First-principles data

La6IrIn2 in P-62m
functional: r²SCAN
states at Fermi level with spin-orbit coupling: 1.08 per eV per atom

monoclinic Sc$_2$W$_4$Zn$_3$C$_3$ in C2/c, monoclinic
functional: r²SCAN
states at Fermi level with spin-orbit coupling: 0.43 per eV per atom
cohesive energy with spin-orbit coupling: 5.75 eV/atom

Ta2PdSe4S2 in C2/m
functional: r2SCAN+rVV10
states at Fermi level with spin-orbit coupling: 0.14 per eV per atom

trigonal AmAgZnP$_2$ in P3m1, trigonal
functional: r²SCAN
states at Fermi level with spin-orbit coupling: 0.55 per eV per atom

monoclinic Y$_8$IrIn$_2$ in C2/m, monoclinic
functional: r²SCAN
states at Fermi level with spin-orbit coupling: 0.76 per eV per atom

hexagonal TaMnGe in P$\bar{6}$2m, hexagonal
functional: r²SCAN
states at Fermi level with spin-orbit coupling: 0.42 per eV per atom

hexagonal Co$_3$RuIr$_3$ in P6$_3$/m, hexagonal
functional: r²SCAN
states at Fermi level with spin-orbit coupling: 1.01 per eV per atom
cohesive energy with spin-orbit coupling: 5.52 eV/atom

orthorhombic Pt$_3$Cu$_3$Zn$_2$ in Pmmm, orthorhombic
functional: r²SCAN
states at Fermi level with spin-orbit coupling: 0.28 per eV per atom
cohesive energy with spin-orbit coupling: 4.11 eV/atom